{"formula": "orthorhombic magnesium lead tin selenide (Mg2PbSnSe4)", "sg": "Pmm2, No. 25", "xc": "DFT-PBEsol", "electron band mass [m₀]": 0.18}
{"formula": "C6H6N2O2Te", "sg": "P-1", "case": "+2% biaxial strain in the (001) plane", "xc": "AK13", "electron band mass [m₀]": 2.82}
{"formula": "trigonal Ca2CN2H2", "sg": "P-3m1, No. 164", "case": "with the lattice vectors of Sr2CN2H2", "xc": "DFT (r2SCAN)", "electron band mass [m₀]": 0.99}
{"formula": "triclinic C14H18Br2N2Pd", "sg": "P-1, No. 2", "xc": "r2SCAN+D3(BJ)", "remark": "doubtful", "electron band mass [m₀]": 5.81}